Q: What does DFT-r2SCAN give for Sr7HgO8 [Fm-3m]?
A: The formation energy per atom is -2.64 eV/atom.

Task: estimate the DFT-r2SCAN result for MgCaRb2H6 [#123].
Answer: formation energy per atom -0.41 eV/atom

Q: What does DFT-r2SCAN give for Ti4PdTe8 [#164]?
A: The formation energy per atom is -0.77 eV/atom.

Task: estimate the DFT-r2SCAN result for AlMnSi2 [#129] (without spin polarization).
Answer: formation energy per atom 0.12 eV/atom

Task: estimate the DFT-PBEsol result for NiY2Si3 [#70].
Answer: formation energy per atom -0.93 eV/atom

Q: What does r2SCAN+rVV10 give for ZnBiO2Cl [#11]?
A: The formation energy per atom is -1.49 eV/atom.

Q: What does DFT-HSE06 give for B1 BaO?
A: The formation energy per atom is -2.56 eV/atom.
Measurements on it find a formation enthalpy of -548 kJ/mol, or -2.84 eV/atom (298.15 K).

Q: What does DFT-r2SCAN give for KCaNi4P4 [P4/mmm]?
A: The formation energy per atom is -0.72 eV/atom.

Q: What does r2SCAN+U give for Sn3Ti4FeO16 [#12]?
A: The formation energy per atom is -2.52 eV/atom.

Task: estimate the r2SCAN+rVV10 result for Zn3SeO4F4 [#10].
Answer: formation energy per atom -1.73 eV/atom

Q: What does r2SCAN+rVV10 give for ReTeS [#216]?
A: The formation energy per atom is -0.45 eV/atom.

Q: What does DFT-r2SCAN give for Cd2Cu4MnTi6 [#139]?
A: The formation energy per atom is -0.13 eV/atom.

Task: estimate the DFT-r2SCAN result for CuZrSi2 [#129].
Answer: formation energy per atom -0.54 eV/atom

Q: What does DFT-r2SCAN give for Cr4NiKS8 [#12]?
A: The formation energy per atom is -1.01 eV/atom.

Q: What does r2SCAN+rVV10 give for CsNaHf2Ta32Bi4 [P4mm]?
A: The formation energy per atom is -0.02 eV/atom.

Q: What does DFT-r2SCAN give for KV3S6 [P-62m]?
A: The formation energy per atom is -1.22 eV/atom.